Crystal  Space group  Case  Theory  Result
TlPd₂TiO₅ (thallium palladium titanium oxide)  P3̄m1  -  r²SCAN  magnetic moment 0.00 μB per atom
ZnMnO2  I-42d  (102) surface  r²SCAN  surface formation energy 1.11 J/m²